Calculated properties

Crystal	Theory	zz component of the Rb electric-field-gradient tensor in its principal axis system [×10²¹ V/m²]	zz component of the Zn electric-field-gradient tensor in its principal axis system [×10²¹ V/m²]	zz component of the F electric-field-gradient tensor in its principal axis system [×10²¹ V/m²]	Asymmetry parameter of the electric field gradient at F
cubic perovskite rubidium trifluorozincate	r²SCAN	0.00	0.00	10.1	0.00